Calculated properties

Task: estimate the PBE0-D3(BJ) result for the gas-phase reaction Ag(NEtMe) → Ag(NHMe) + C2H4 (remark: not checked against measurements).
Answer: molar enthalpy of reaction, Δ_rH_m, at 298 K 98.1 kJ mol⁻¹ and ΔS of reaction at T = 298 K and p = 1 bar 162 J/(mol K)

Task: estimate the r²SCAN-D4//ωB97X-D3(BJ) result for the gas-phase abstraction Ru(cymene)(tmm) + H → Ru(cyclo[C(C(CH3)2)CHCHC(CH3)CHCH])(tmm) + H2 (cymene: p-cymene, tmm: trimethylenemethane) (remark: the same calculation in ωB97M-V missed its lab check on transition metals' reaction enthalpies).
Answer: H(products) − H(reactants) at 298 K -90.6 kJ mol⁻¹

Task: estimate the PW6B95-D3(BJ)//ωB97X-D3(BJ) result for the homogeneous gas-phase silylation step ScCl₃ + SiHCl₃ → Sc(SiCl₃)Cl₂ + HCl (remark: not checked against measurements).
Answer: H(products) − H(reactants) at 298 K 140.5 kJ mol⁻¹

Q: What does PW6B95-D3(BJ)//ωB97X-D3(BJ) give for RhCl(CO)₂ + HI → RhI(CO)₂ + HCl (gas-phase protonolysis) (remark: the same calculation in ωB97M-V missed its lab check on transition metals' reaction enthalpies)?
A: The H(products) − H(reactants) at 298 K is -31.6 kJ mol⁻¹.